Crystal, Space group, System, Method, Remark, Result
Al(CH3)* + H* → Al* + CH4* on the Cu(111) surface, -, -, harmonic transition-state theory on rev-vdW-DF2, this method missed its lab check on barriers, "log10 k_fwd (s⁻¹ per site, unit coverages) at 200 °C -6.0; log10 k_fwd (s⁻¹ per site, unit coverages) at 300 °C -2.7; log10 k_fwd (s⁻¹ per site, unit coverages) at 400 °C -0.4; base-10 logarithm of the per-site reverse rate constant in s⁻¹ at 300 °C and unit coverages -0.1"
reaction CHCHC(C(C)(CH))CHCHC* → CHCHCCHCHC* + CHCC* on Ru(10-11), -, -, harmonic transition-state theory on optB88-vdW//rev-vdW-DF2, the same calculation in rev-vdW-DF2 missed its lab check on barriers, log10 of the forward rate constant in s⁻¹ at 200 °C 3.8; log10 of the forward rate constant in s⁻¹ at 300 °C 5.5; log10 of the forward rate constant in s⁻¹ at 400 °C 6.7; base-10 logarithm of the per-site reverse rate constant in s⁻¹ at 300 °C and unit coverages -1.4
wurtzite AlN, P63mc, "interstitial O, charge -1, spin 1/2, about Cs symmetry, nucleus: Al with 4 N at 1.84 to 1.89 Å, 3.68 Å from the atom with the most spin, mean of 2 alike", HSE06 hybrid DFT, this charge is never the stable one, quadrupole coupling constant CQ(²⁷Al) -2.59 MHz; electric field gradient asymmetry parameter 0.31; site spin magnetisation (Voronoi-cell integration) 0.006 electrons; l = 1 component of the spin population in the atom's PAW sphere 0.001 electrons; d contribution to the site's PAW-sphere spin magnetisation 0.002 electrons
bare monoclinic WO3(001), -, "etch step CH3F(g) → CH3 (on 1 O) + F (on 1 W) (CH3F breaking its C-F bond), 1.08 nm² cell", RPBE//r2SCAN+rVV10, not checked against measurements, E(TS) − E(adsorbed state) 1.95 eV; energy of the transition state relative to the isolated reactants 1.96 eV; reverse barrier 1.74 eV